DFT results

Calculations on La segregated at the Σ9 (221)[1-10] symmetric tilt grain boundary in bcc Mo (one solute atom per 0.89 nm²) with r2SCAN (remark: not checked against measurements) yield an E_seg^FS (substitutional site in bulk Mo → most stable site on either fracture surface, negative = bound) of -5.61 eV.